Simulation summary

At the r²SCAN+U, with Gd³⁺ and U = 5 eV level, monoclinic gadolinium disilicate (Gd2Si2O7) (P2_1/c) (U: 5, valence: 3) shows a highest filled 4f level in r2SCAN+U of -5.0 eV and a position of the lowest unoccupied 4f level (r2SCAN+U) of 6.8 eV. According to r²SCAN+U, with Gd³⁺ and U = 5 eV, gadolinium aluminum garnet (GAG) (U: 5, valence: 3) has a highest filled 4f level in r2SCAN+U of -4.2 eV and a position of the lowest unoccupied 4f level (r2SCAN+U) of 7.4 eV.